Simulation summary

BaFe2HfO6 (R3), +2% biaxial strain in the (10-10) plane / DFT (PBE) / net spin moment: 0.00 μ_B/atom